formula  symmetry  system  functional  result
Heusler ScPd$_2$Sn  Fm$\bar{3}$m  -  r2SCAN  density of states within about 0.2 eV of the Fermi energy 0.452 states/eV per atom; Fermi-surface average of v$_F$ 5.299 10⁵ m/s
AuAl2  Fm-3m  on the lattice of AuIn2  PBEsol  density of states within about 0.2 eV of the Fermi energy 0.377 states/eV per atom; Fermi-surface average of v$_F$ 9.947 10⁵ m/s
C2 Hf1 Ti1  P4/mmm  -  RPBE  density of states within about 0.2 eV of the Fermi energy 0.146 states/eV per atom
C1 Mo1 W1  R3m  -  PW91  density of states within about 0.2 eV of the Fermi energy 0.507 states/eV per atom; Fermi-surface average of v$_F$ 5.641 10⁵ m/s
blue gold (AuIn$_2$)  -  +3% (111) biaxial strain, out-of-plane dimension fixed  RPBE  density of states within about 0.2 eV of the Fermi energy 0.393 states/eV per atom; Fermi-surface average of v$_F$ 10.89 10⁵ m/s; mean in-plane normal stress in the tension-positive convention 2.479 GPa
Ga2 Y1  P6/mmm  -  LDA  density of states within about 0.2 eV of the Fermi energy 0.417 states/eV per atom; Fermi-surface average of v$_F$ 6.384 10⁵ m/s
Ta2RuCu  P4mm  -  LDA  density of states within about 0.2 eV of the Fermi energy 0.489 states/eV per atom; Fermi-surface average of v$_F$ 3.933 10⁵ m/s
Ni3CdN  Pm-3m  +3% biaxial strain in the (001) plane  r2SCAN  density of states within about 0.2 eV of the Fermi energy 0.611 states/eV per atom; Drude ħω_p (rms average over x, y and z) 3.447 eV; in-plane Drude plasma frequency 3.332 eV; bare c-axis plasma frequency ω$_p$,c 3.667 eV; ρ$_{0λ}$ averaged over transport directions 14.26 10⁻¹⁶ Ω m²; bulk resistivity × MFP, basal plane 15.65 10⁻¹⁶ Ω m²
AuGa  P213  -  PBEsol  density of states within about 0.2 eV of the Fermi energy 0.309 states/eV per atom
N2 Ru1 V1  P$\bar{6}$m2  keeping the TaVN$_2$ lattice  r2SCAN  density of states within about 0.2 eV of the Fermi energy 0.796 states/eV per atom; Fermi-surface average of v$_F$ 2.943 10⁵ m/s; Drude ħω_p (rms average over x, y and z) 4.719 eV; in-plane Drude plasma frequency 4.528 eV; bare c-axis plasma frequency ω$_p$,c 5.079 eV; ρ$_{0λ}$ averaged over transport directions 7.651 10⁻¹⁶ Ω m²
SrAl2Ge2  P-3m1  -  PBE  density of states within about 0.2 eV of the Fermi energy 0.114 states/eV per atom
B2 TiRu  Pm-3m  -  r2SCAN  density of states within about 0.2 eV of the Fermi energy 0.234 states/eV per atom; Fermi-surface average of v$_F$ 6.995 10⁵ m/s; Drude ħω_p (rms average over x, y and z) 4.707 eV; ρ$_{0λ}$ averaged over transport directions 16.60 10⁻¹⁶ Ω m²